Calculated properties

compound, case, functional, remark, result
alpha-Al₂O₃, "Ir replacing Al (IrAl), net spin 2 μB at charge -2 and 1 μB at charge -3", HISS, one charge is never the lowest (negative U); the spin is unsure; a lower electronic state was found; such values missed their lab check, Franck-Condon photoionization energy for electron release from charge -3 4.16 eV; vertical emission energy for radiative capture of a hole by the defect in charge state -3 5.29 eV
HCO adsorbed on Mo(110) precovered with 10.7 O per nm², 1.12 nm² cell, r2SCAN+rVV10//rev-vdW-DF2, the same calculation in rev-vdW-DF2 missed its lab check on clean surfaces; the layer has a lower arrangement that the search missed, "energy of formation from CH₄(g), H₂O(g) and H₂(g) 0.68 eV; coverage-induced change in adsorption energy from the clean surface (positive if weaker) 0.43 eV"
"hydroxylated monoclinic HfO2(-111), with 2.3 terminal OH and 2.3 bridging OH per nm²", "N atom (in C9H24HfN3; bonded to 2 C and Hf) of the adsorbed product of the step O-H* + Hf(NEtMe)4 → O-Hf(NEtMe)3* + HNEtMe, coverage 0.76 per nm²", HSE06 ΔSCF on r2SCAN+rVV10 geometries, "its lab check passed, but had no case like this; the product may have lower forms", nitrogen 1s ionisation energy referred to the adsorbate-free surface's vacuum level after calibration against a single measured line 402.61 eV
the reaction CH2NH* → CH2* + NH* on Ru/Si-terminated CsCl-type RuSi(110), -, rev-vdW-DF2, -, C-N separation at the saddle point for the dissociating bond 2.19 Å; magnitude of the imaginary frequency at the transition state in the rigid-slab approximation 383 cm⁻¹; q_Bader(ads) at the TS -1.19 e; zero-point energy correction to the forward activation energy -0.12 eV
gas-phase dissociative ionization e⁻ + Si(nBu)Cl2 → SiCl2 + nBu⁺ (rearranged) + 2 e⁻, -, CCSD(T)//ωB97X-D3(BJ), not checked against measurements, thermochemical threshold Eth(0 K) 9.05 eV
HF(a) → F(a) + H(a) on the Si-terminated (111) face of the C54 polymorph of TiSi₂, -, harmonic transition-state theory on rev-vdW-DF2, this method missed its lab check on barriers, "lg(k_fwd/s⁻¹) at 200 °C 9.6; lg(k_fwd/s⁻¹) at 300 °C 9.9; lg(k_fwd/s⁻¹) at 400 °C 10.1; common logarithm of the rate constant of the back reaction in s⁻¹ per site, at 300 °C and unit coverages 0.6; log10 of the reactive sticking coefficient at 300 °C -2.2"
bare wz-ZnO(101̄0) surface, "reaction WF6 → WF5* + F* (dissociative adsorption), 1.34 nm² cell", transition-state theory on r2SCAN+rVV10, this method missed its lab check on barriers, "log k (base 10, s⁻¹) referenced to the adsorbed state, T = 100 °C 8.1; log k (base 10, s⁻¹) referenced to the adsorbed state, T = 200 °C 9.1; log k (base 10, s⁻¹) referenced to the adsorbed state, T = 300 °C 9.8; log k (base 10, s⁻¹) referenced to the adsorbed state, T = 400 °C 10.3"
clean (110)-oriented RuAl surface, "S atom (in F3S; bonded to 3 F, and to Ru of the surface) of reacted SF6 (split into F3S (on Ru), 2 × F (on Al and Ru) and F (on Al)), coverage 1.00 per nm²", PBEsol ΔSCF on r2SCAN+rVV10 geometries, not checked against measurements; other products may be lower, EB(S 2p3/2) + Φ(adsorbate-free surface) − EB(S 2p3/2 of S bonded to 6 F in gas-phase SF₆) -7.88 eV
clean TiN (100) facet, "MoCl5 adsorbed on a full inhibitor layer of trichloro(propyl)silane (bound by Si(nPr)Cl3 → SiC3H7Cl2* + Cl*; 1.7 per nm²), less one molecule per cell,, 1.78 nm² cell, gas at 10 Pa", transition-state theory on rev-vdW-DF2//r2SCAN+rVV10, not checked against measurements; its electronic state is in doubt; with estimated vibrations, "log10(θ) at adsorption-desorption equilibrium for the intact molecule, 400 °C, reactions ignored 0.0"
"Pca2₁ HfO₂ with 12.5% Lu on cation sites, compensated by vacancies on 3.12% of O sites", "stress-free, one quasi-random Hf28Lu4O62 cell, uniform polarization reversal with the polar and spacer layers swapping roles", r²SCAN, the same calculation in r2SCAN+rVV10 missed its lab check; real films switch at far lower fields, intrinsic Ec from the steepest slope of the path (forward) 9.9 MV/cm; backward intrinsic coercive field (maximum-slope estimate from the switching path) 5.6 MV/cm
amorphous InGaZnO₄ generated with a cooling rate of 3 K/ps, "O atom (bonded to 3 In; 3.92 Å from the defect) at an O vacancy holding one H (charge -1; as H on metal; the missing O was bonded to 2 In and 1 Ga; nearest metals Ga at 1.7 Å, In at 1.8 Å, In at 2.2 Å, Ga at 3.3 Å and Zn at 3.5 Å)", r²SCAN, "such values missed their lab check; a learned potential made the glass; it may ionize in a larger cell; metals trap two of the electrons, and in HSE06 such forms are almost never as stable as charge +1", ¹⁷O quadrupole coupling C_Q (eQV_zz/h) 4.05 MHz; η (EFG) 0.50
Si–F bond cleavage in Si(OH)₃-F by OH⁻ in aqueous solution, "3 further explicit waters, etchant at 1 mol/L, associative path", ωB97M-V/C-PCM//B3LYP-D4, this method missed its lab check; the change with temperature is unreliable, common logarithm of the transition-state theory (TST) rate per bond per second in 1 molar etchant at 80 °C 5.6
isolated Cu adatom on 2 ML of pseudomorphic Mo on W(110), -, transition-state theory on r2SCAN+rVV10, not checked against measurements; the added element's arrangement is assumed, per-path rate constant for hopping in the lowest-barrier direction at 25 °C 5e+07 s⁻¹; per-path rate constant for hopping in the lowest-barrier direction at 100 °C 3.6e+08 s⁻¹; per-path rate constant for hopping in the lowest-barrier direction at 250 °C 3.4e+09 s⁻¹; per-path rate constant for hopping in the lowest-barrier direction at 400 °C 1.2e+10 s⁻¹
an O vacancy in a stack of amorphous SiO2 between Mo(110) electrodes with 1.8 more O per nm², "3.6 Å from the electrode's outer plane at interface 2, in the amorphous SiO2, at a site bonded to 2 Si, 8.9×10¹³ per cm²", LAK, one site in one model; includes a wider rearrangement of the stack; not checked against measurements, "defect formation energy at the electrode Fermi level, referenced to O₂ molecules 5.25 eV; ΔE_scav for O from this site to an interstitial position in the bulk-like part of the electrode (< 0 favourable) 4.23 eV"
elementary step Al(CH₃)₂Cl* → Al(CH₃)Cl* + CH₃* over the Al termination of θ-CuAl₂(001) in the presence of 2.2 preadsorbed acac ligands per nm², "1.83 nm² cell, acac: acetylacetonate", RPBE//rev-vdW-DF2, the layer has a lower arrangement that the search missed; the surface itself rearranges; it binds differently on the clean surface; the clean surface's cell may differ in width, "transition-state energy relative to that on the clean surface, both referenced to the gas phase 1.41 eV"
reaction Co(CO)* → Co* + CO* on Si-terminated CoSi2(111) precovered with 8.1 O per nm², 1.12 nm² cell, optB88-vdW//rev-vdW-DF2, this method puts whole depositions too far uphill; the surface itself rearranges; the layer rearranges into a lower form than its reference; an adsorbed state may be short-lived; the layer has a lower arrangement that the search missed; the search may have missed a lower arrangement of the layer; may include a further rebuilding of the surface, ΔE_rxn (species adsorbed separately) -0.29 eV
gaseous CoCl(OH), name: chloro(hydroxo)cobalt, ωB97M-V//ωB97X-D3(BJ), -, Co 3d contribution to the hole orbital after ionisation without geometry relaxation 71 %; Co 4s contribution to the hole orbital after ionisation without geometry relaxation 20 %; Cl 3p contribution to the hole orbital after ionisation without geometry relaxation 6 %; rms radius of the orbital vacated by ionization without geometry relaxation 1.1 Å
reaction [TiCl₃(OH)(H₂O)₂] + Cl⁻ + H⁺ ⇌ [TiCl₄(H₂O)₂] + H₂O in aqueous solution, -, r2SCAN-D4/SMD//B3LYP-D4 with no outer waters and a literature proton hydration energy, "not checked against measurements, and ωB97M-V/SMD's mean absolute error on binding constants is 8.1 log units", log K at 25 °C 1.7
amorphous In-Ga-Zn oxide (In:Ga:Zn = 3:1:2), "Zn atom (bonded to 4 O at 1.87 to 2.01 Å), defect-free, quenched sample 5", r2SCAN with semicore states, such values missed their lab check; a learned potential made the glass, QCC C_Q for Zn-67 -14.0 MHz
"AlMe3 adsorbed on bare Si(100), with buckled dimers (p(2×2))", "coverage 0.85 per nm², reacted: split into AlC2H6 (on Si) and CH3 (on Si), 1 Al-C bond opened", RPBE-D3//r2SCAN+rVV10, "the same calculation in r2SCAN+rVV10 missed its lab check; counts from the monomer, though the vapour can be largely dimers", energy change on reactive adsorption of the gas-phase molecule (negative if exothermic) -2.40 eV
reaction [RuCl2(CO)3]2(g) + 26/3 SiH2I2(g) → Ru2Si3(s) + 13/3 SiI4(g) + 4/3 SiHCl3(g) + 6 CO(g) + 8 H2(g), -, ωB97M-V with measured sublimation enthalpies and rev-vdW-DF2's formation energy of the solid, this method missed its lab check, ΔHr at 298 K -2.96 eV
the reaction C2H5* → CH3CH* + H* on Co/Si-terminated CoSi(100), -, r2SCAN+rVV10//rev-vdW-DF2, the same calculation in rev-vdW-DF2 missed its lab check; the slab's lower magnetic state isn't used, "forward barrier Ea,fwd, referenced to the adsorbed reactant 0.51 eV"
reactant complex of the gas-phase ligand exchange Ni(acac)2 + BH3 → NiH(acac) + BH2OC(CH3)(CHC(CH3)(O)), triplet; acac: acetylacetonate, ωB97X-D3(BJ), -, boron–oxygen distance for the bond that the reaction forms 2.97 Å; Mayer bond order for the boron–oxygen bond established in the course of the reaction 0.00
gaseous AlH3(NEtMe2), name: (ethyldimethylamine)trihydridoaluminium (DMEAA), PBE0-D3(BJ)//ωB97X-D3(BJ), not checked against measurements, ionisation energy (vertical) 9.40 eV; adiabatic IP 8.28 eV